Within LAK on r2SCAN geometries, an O atom (neighbours Ga at 1.81 Å (which has 4 O), Ga at 2.03 Å (6 O), Ga at 2.05 Å (5 O), Ga at 2.19 Å (5 O); 2.34 Å from the defect) at an O vacancy (charge +2; the missing O was bonded to 3 Ga; nearest metals Ga at 2.1 Å, Ga at 2.5 Å, Ga at 2.8 Å, Ga at 3.1 Å and Ga at 3.2 Å) in non-crystalline In-Ga oxide of metal composition In:Ga = 1:5 (remark: such values missed their lab check; a learned potential made the glass; the sign means little, as η is near 1) is found to have a ¹⁷O quadrupolar coupling constant C_Q of 2.24 MHz and an asymmetry ηQ of the quadrupole coupling tensor of 0.99.